First-principles data

PBEsol gives Mo at the Σ9 (221)[1-10] symmetric tilt grain boundary in fcc Cu (substituting for Cu, 1.3 solute atoms per nm²) (remark: the functionals differ on the solute's moment) a Mo dopant magnetic moment of 0.00 μ_B.